DFT results

With vdW-DF3-opt2, we obtain for the (101) surface plane of Sc₃CuAl₂ intermetallic (P4/mmm, no. 123) (film thickness 15.3 Å) a density of electronic states g(E) within roughly 0.2 eV on either side of the Fermi level of 0.751 states/eV per atom.
With HSE06, we obtain for the (101) surface of Nb2Cu (I4/mcm) (13.3 Å film) a density of electronic states g(E) within roughly 0.2 eV on either side of the Fermi level of 0.806 states/eV per atom.
Calculations on the (010) surface plane of La₅FeAg₂ intermetallic (Pbam, no. 55) (film thickness 18.3 Å) with HISS+SOC yield a density of electronic states g(E) within roughly 0.2 eV on either side of the Fermi level of 0.821 states/eV per atom.
With PBEsol, we obtain for the (100) surface plane of NiAgZn₄ intermetallic (C2/m, no. 12) (film thickness 8.6 Å) (remark: doubtful) a density of electronic states g(E) within roughly 0.2 eV on either side of the Fermi level of 0.356 states/eV per atom.
Calculations on the (001) surface plane of strontium copper germanide (Sr₂CuGe₂) (C2/m, no. 12) (film thickness 9.9 Å) with r2SCAN yield a density of electronic states g(E) within roughly 0.2 eV on either side of the Fermi level of 0.783 states/eV per atom.
Calculations on the (112̄0) surface plane of YSc₂Pd₄Zn intermetallic (R3̄m, no. 166) (film thickness 9.1 Å) with r2SCAN yield a density of electronic states g(E) within roughly 0.2 eV on either side of the Fermi level of 0.594 states/eV per atom.
With r2SCAN, we obtain for the (100) surface plane of silver copper indium selenide (Ag₂CuInSe₄) (I4̄2m, no. 121) (film thickness 7.1 Å) a density of electronic states g(E) within roughly 0.2 eV on either side of the Fermi level of 0.390 states/eV per atom.
Calculations on Tb₂Fe₂CSi₂(010) surface (C2/m, no. 12) (film thickness 5.8 Å) with PBEsol yield a density of electronic states g(E) within roughly 0.2 eV on either side of the Fermi level of 2.502 states/eV per atom, a spin polarisation in the vicinity of the Fermi level of -68.27 % and a maximum site-projected spin moment of 5.917 μ_B.
With HSE06, we obtain for the (001) surface plane of Nb₂Pt₃ intermetallic (Immm, no. 71) (film thickness 7.1 Å) a density of electronic states g(E) within roughly 0.2 eV on either side of the Fermi level of 0.992 states/eV per atom.
Calculations on the (100) surface plane of Pd₂Au₂Ag₃ intermetallic (C2/m, no. 12) (film thickness 8.8 Å) with HISS yield a density of electronic states g(E) within roughly 0.2 eV on either side of the Fermi level of 0.158 states/eV per atom.
With LDA, we obtain for a film, in (100) orientation, of CaPtAl intermetallic (thickness ≈ 7 Å) a density of electronic states g(E) within roughly 0.2 eV on either side of the Fermi level of 0.694 states/eV per atom.
Calculations on Ti₅Zn₄Al intermetallic (P4/mmm, no. 123) with r2SCAN yield a density of electronic states g(E) within roughly 0.2 eV on either side of the Fermi level of 0.477 states/eV per atom and a spin polarisation in the vicinity of the Fermi level of 15.24 %.
With r2SCAN+SOC, we obtain for ordered W₀.₅Mo₀.₅Ge(112̄0) surface (P6̄m2, no. 187) (film thickness 6.3 Å) a density of electronic states g(E) within roughly 0.2 eV on either side of the Fermi level of 0.573 states/eV per atom.
With r2SCAN, we obtain for the (010) surface plane of Ca₂PtAu intermetallic (P2₁/m, no. 11) (film thickness 6.6 Å) a density of electronic states g(E) within roughly 0.2 eV on either side of the Fermi level of 0.471 states/eV per atom.
With r2SCAN, we obtain for the (100) surface plane of calcium palladium gallium germanide (CaPdGa₂Ge) (I4mm, no. 107) (film thickness 4.1 Å) (remark: doubtful) a density of electronic states g(E) within roughly 0.2 eV on either side of the Fermi level of 0.425 states/eV per atom.
Calculations on the (010) surface plane of FeCo₆Ga₅ intermetallic (Cmmm, no. 65) (film thickness 12.1 Å) with HSE06 (remark: doubtful: the cells may be in different spin or electronic states, so their differences needn't come from the stated change) yield a density of electronic states g(E) within roughly 0.2 eV on either side of the Fermi level of 0.225 states/eV per atom, a spin polarisation in the vicinity of the Fermi level of 3.89 % and a maximum site-projected spin moment of 3.219 μ_B.
Calculations on the (100) surface of FeIr2Rh (I4/mmm) (7.6 Å film) with PBEsol yield a density of electronic states g(E) within roughly 0.2 eV on either side of the Fermi level of 1.226 states/eV per atom, a spin polarisation in the vicinity of the Fermi level of -1.65 % and a maximum site-projected spin moment of 2.952 μ_B.
With LDA, we obtain for the (11-20) surface of La2NiCuGe2 (P-6m2) (8.3 Å film) a density of electronic states g(E) within roughly 0.2 eV on either side of the Fermi level of 0.878 states/eV per atom.
With HSE06, we obtain for the (010) surface plane of Ru₅Rh intermetallic (Cm, no. 8) (film thickness 8.1 Å) a density of electronic states g(E) within roughly 0.2 eV on either side of the Fermi level of 0.949 states/eV per atom.
With mBEEF, we obtain for PtAg (P4/nmm) a density of electronic states g(E) within roughly 0.2 eV on either side of the Fermi level of 0.851 states/eV per atom and a Fermi-surface average of vF of 4.191 10⁵ m/s.
Calculations on the (110) surface of W2Cr (I4/mmm) (10.8 Å film) with HSEsol yield a density of electronic states g(E) within roughly 0.2 eV on either side of the Fermi level of 0.556 states/eV per atom.
Calculations on the (110) surface of V3Au2 (I4/mmm) (8.6 Å film) with r2SCAN+SOC yield a density of electronic states g(E) within roughly 0.2 eV on either side of the Fermi level of 0.773 states/eV per atom.
With r2SCAN, we obtain for Zr₄CN₃(112̄0) surface (P3̄m1, no. 164) (film thickness 8.0 Å) a density of electronic states g(E) within roughly 0.2 eV on either side of the Fermi level of 0.554 states/eV per atom.
Calculations on the (110) surface plane of TaMo₁₀ intermetallic (C2/m, no. 12) (film thickness 4.1 Å) with rev-vdW-DF2 yield a density of electronic states g(E) within roughly 0.2 eV on either side of the Fermi level of 1.023 states/eV per atom.